Computed values

Crystal & System & Method & Remark & Activation barrier (from the adsorbed state) [eV] & Transition-state energy (relative to the separated reactants) [eV] & Reverse barrier (from the adsorbed products) [eV] \\
\hline
Si(001)-(2×1)-Cl surface & reaction SiH4(g) + Cl* → H* + SiH3Cl(g) (exchange with a surface group; the two bonds swap partners) at a surface Si atom, 2.36 nm² cell & RPBE//r2SCAN+rVV10 & not checked against measurements & 2.05 & 2.13 & 1.29 \\